Calculated properties

crystal  symmetry  system  theory  remark  volume [Å³ per atom]
CsCl-type CoSi  -  -1.5% (001) biaxial strain  r2SCAN meta-GGA  -  10.4
In3SnBi  P21/m  -  MACE-MPA-0 (machine-learned potential)  doubtful: it relaxed to a cell whose proportions differ from the given one's by over 8%  28.8